Crystal; Case; Method; Remark; Result
gaseous GeMe3(SiMe3); name: trimethyl(trimethylsilyl)germane; ωB97M-V//ωB97X-D3(BJ); -; "germanium 4p content of the orbital vacated by vertical electron removal 30 %; silicon 3p content of the orbital vacated by vertical electron removal 27 %; carbon 2p content of the orbital vacated by vertical electron removal 24 %; hydrogen 1s content of the orbital vacated by vertical electron removal 11 %; RMS radius of the vertically ionized orbital 2.1 Å"
a-Al2O3 with an OH site density of 7.2 sites/nm²; inhibitor layer of butylamine (bound by BuNH2 + OH* → C4H10N* + H2O), supercell area 1.11 nm², surface density 0.9 molecules per nm²; r²SCAN+rVV10; "one patch of a glass that a learned potential made; some protons have moved; the slab has a lower form"; "fractional surface coverage by the molecules' van der Waals spheres 0.30; largest opening diameter 7.6 Å; mean vertical distance from the surface to the molecules' topmost atoms 2.8 Å"
the gas-phase dissociative ionization e⁻ + W(C2H4)(CO)4 → W(CO)4 + C2H4⁺ + 2 e⁻; -; r²SCAN-D4//ωB97X-D3(BJ); not checked against measurements; thermodynamic energy threshold E_thr at 0 K 11.96 eV
boron–chromium neutral-atom pair in isolation; lowest-energy state found, with respect to the isolated atoms; scalar-relativistic ωB97M-V; not checked against measurements; "potential energy of interaction with the atoms 0.8 Å apart 52.52 eV; potential energy of interaction with the atoms 0.9 Å apart 29.82 eV; potential energy of interaction with the atoms 1 Å apart 17.10 eV; potential energy of interaction with the atoms 1.1 Å apart 9.888 eV; potential energy of interaction with the atoms 1.2 Å apart 5.525 eV; potential energy of interaction with the atoms 1.3 Å apart 2.836 eV"
InGaZnO4 in a low-density amorphous state at 5.53 g/cm³; "Ga atom (neighbours O at 1.83, 1.84 and 1.86 Å; nearest metal In at 2.94 Å; 1.67 Å from the defect) with the most spin in its sphere at an O vacancy (charge +1; the missing O was bonded to 2 In, 1 Ga and 1 Zn; nearest metals Ga at 1.7 Å, Zn at 2.0 Å, In at 2.5 Å, In at 2.9 Å and Ga at 3.2 Å)"; HSE06 on r²SCAN geometries; "not checked against measurements; a learned potential made the glass; this method's Ga and In couplings were 30 to 70% too small in two measured radicals; the isotropic part lacks core polarization; this form is never the stable one in HSE06"; "a_iso for ⁶⁹Ga 1408 MHz; smallest-magnitude principal value of the ⁶⁹Ga hyperfine tensor 1346 MHz; gallium-69 principal hyperfine parameter A of intermediate magnitude 1350 MHz; largest-magnitude principal value of the ⁶⁹Ga hyperfine tensor 1528 MHz"
gaseous TaHCl; name: chlorohydridotantalum; ωB97M-V//ωB97X-D3(BJ); a ground state's spin is unsure; "Ta 6s AO contribution to the excess-electron MO (optimized anion) 55 %; Ta 5d AO contribution to the excess-electron MO (optimized anion) 40 %; RMS radius of the excess-electron orbital in the relaxed anion 2.1 Å"
amorphous SiO2 with 4.1 OH per nm²; "reaction [C2F3O2]* + HfCl4 → Cl* + [C2F3O2]HfCl3 at a full inhibitor layer of CF3COOH (bound by CF3COOH + OH* → C2O2F3* + H2O; 3.4 per nm²), 1.45 nm² cell"; r²SCAN+rVV10; "an unconfirmed saddle; one patch of a glass that a learned potential made; the slab has a lower form"; "reacting Hf-O distance at the transition state 2.35 Å; reacting Cl-Si distance at the transition state 2.18 Å; reacting Hf-Cl distance at the transition state 2.64 Å; reacting O-Si distance at the transition state 2.07 Å"
gas-phase oxidative addition Rh(MeCp) + H2 → RhH2(MeCp); -; ωB97M-V on a saddle from the learned potential OrbMol-v2; "not checked against measurements; DFT didn't confirm this saddle"; "transition-state electronic energy relative to the separated reactants (triplet path, step 1 of 2) -3.2 kJ/mol; transition-state electronic energy relative to the separated reactants (triplet path, step 2 of 2) -46.0 kJ/mol"